Task: estimate the HSE06 result for rhombohedral ordered CoGe₀.₂₅Si₀.₇₅ in #146 ([0001] axis strained by +1.5%, remaining dimensions unchanged).
Answer: computed band gap 0.0 eV

Q: What does HSE06@PBE give for monoclinic InAl₂As₂Sb in #8?
A: The computed band gap is 1.2 eV.

Task: estimate the r2SCAN result for tetragonal ordered InAs₀.₅P₀.₅ in #115 (+1% [001] uniaxial strain).
Answer: computed band gap 0.3 eV

Task: estimate the PBE result for pyrochlore AgTaO3 in Fd-3m.
Answer: computed band gap 1.0 eV